Calculations on Co3MnPd2 [C2/m, #12] with MACE-MPA-0 (machine-learned potential) yield a Voigt–Reuss–Hill shear modulus of 75.81 GPa, a VRH Young's modulus of 195.8 GPa, an isotropic Poisson ratio (VRH) of 0.291, a longitudinal sound velocity v_l (polycrystalline) of 5.214 km s⁻¹, a polycrystalline shear wave velocity of 2.829 km s⁻¹ and a Debye temperature from elastic constants of 399.8 K.